First-principles data

| Compound | Symmetry | Method | EFG tensor eigenvalue Vzz for Ru [×10²¹ V/m²] | EFG asymmetry parameter η at the Ru site | Ru quadrupolar coupling constant CQ (absolute value) [MHz] | max. NQR freq. (Ru) [MHz] | EFG tensor eigenvalue Vzz for N [×10²¹ V/m²] | EFG asymmetry parameter η at the N site |
|---|---|---|---|---|---|---|---|---|
| (NO2)RuF6 | Cmmm | r²SCAN+rVV10 | -2.57 | 0.34 | 28.6 | 8.39 | 0.38 | 0.61 |